First-principles data

BEEF-vdW gives Cd substituting for Ga (site 2 of 2) in hexagonal Ga2S3 (P61) (1 in 12) a total spin magnetic moment of the cell of 1 μ_B and a largest local spin magnetic moment μ$_{spin}$ of 0.337 μ_B. PBEsol gives Li$_{10}$ZnAgCu$_{2}$ (C2, #5) an E$_{f}$ of -0.03 eV per atom. PBEsol predicts that a neutral La vacancy in LaY2AlC (P4/mmm) (40-atom cell) has a DOS near E$_{F}$ (about ±0.4 eV) of 0.696 states/eV per atom. PBEsol predicts that Fe$_{2}$CoNi$_{4}$(11-20) (R3m, #160) (6.2 Å thick film) has a net magnetization of 1.42 μ_B/atom. PBEsol predicts that Sc$_{2}$MoSi$_{2}$ (P4/mbm, #127) has an E$_{f}$ of -0.72 eV per atom. HSE06 gives Ti substituting for Zn (site 4 of 4) in 8H-ZnS (P63mc) (1 in 24) a theoretical largest eigenvalue gap in the neighborhood of the Fermi level of 1.530 eV, a theoretical ε(lowest unoccupied) − ε(highest occupied) of 1.530 eV, a total spin magnetic moment of the cell of 2 μ_B and a largest local spin magnetic moment μ$_{spin}$ of 1.554 μ_B. In experiments on undoped ZnS (8H, P63mc), the band gap is 3.83 eV. PET-MAD-S 1.6 (machine-learned potential) predicts that Hf$_{2}$ZnSi(010) (P2$_{1}$/m, #11) (9.2 Å thick film) has a specific surface energy of 2.17 J/m^2. MACE-MPA-0 (machine-learned potential) gives the (110) surface of Sc2NiIn (P4/mmm) (4.5 Å film) a specific surface energy of 0.94 J/m^2. r²SCAN+rVV10 gives Zr substituting for Mo (site 2 of 2) in alpha-NiMoO4 (C2/m) (1 in 4) a substitution energy of -0.84 eV. r²SCAN gives Si substituting for Ge in Sc5Ge2Te2 (Cmce) (1 in 8) a DOS near E$_{F}$ (about ±0.4 eV) of 0.787 states/eV per atom. PBEsol gives a (001)-cut slab of ZrIn$_{2}$ (~14 Å thick, outermost In replaced by Zn) a DOS near E$_{F}$ (about ±0.2 eV) of 0.552 states/eV per atom. PBEsol predicts that a neutral interstitial H atom in TlTaF$_{6}$ (R-3, #148) (supercell of 32 atoms) has a total spin magnetic moment of the cell of 1 μ_B and a largest local spin magnetic moment μ$_{spin}$ of 0.370 μ_B. HSE06 gives a neutral Sc vacancy defect in Sc$_{2}$ZrGaN (P4/mmm, #123) (30 atoms per supercell, pure elements as reference) (remark: doubtful: it includes the strain energy of another functional's geometry) a formation energy E$_{f}$ of 1.66 eV. AM05 gives a neutral Al vacancy defect (10-fold site) in PdAl$_{5}$ (I4/mcm, #140) (supercell of 48 atoms) a DOS near E$_{F}$ (about ±0.4 eV) of 0.307 states/eV per atom. BEEF-vdW gives a neutral interstitial C atom in filled β-Mn-type Mo$_{3}$Ni$_{2}$N (24 atoms per supercell, pure elements as reference) (remark: doubtful: it includes the strain energy of another functional's geometry) a formation energy E$_{f}$ of 2.32 eV. PBEsol gives Ni$_{6}$HfGe$_{4}$ (P-6m2, #187) a DOS near E$_{F}$ (about ±0.4 eV) of 0.504 states/eV per atom.